Simulation summary

crystal; symmetry; case; theory; remark; result
β-MoSi2; P6222; Ir substituting for Mo, 1 in 9; PBEsol+DMFT; -; "largest lasting magnetic moment of any d shell in the paramagnetic regime 0.070 μ_B; maximum equal-time d-shell moment 1.686 μ_B"
Au2SbTe; R-3m; (11-20) surface, 4.0 Å film; DFT-r2SCAN; -; "nearest-neighbor distance averaged over all atoms 2.645 Å; height difference between the highest and lowest nuclei in the film 2.799 Å; minimum interatomic distance 2.620 Å"
orthorhombic Sn4Zn3AgCa2; C222; bismuth substituting for tin (site 3 of 3), substitution level 1/12; DFT (LDA); doubtful: it includes the strain energy of another functional's geometry; ΔE_sub 0.21 eV
(100)-oriented tetragonal Co3W surface; I4/mmm; film thickness 5.3 Å; DFT-r2SCAN; doubtful; work function 4.58 eV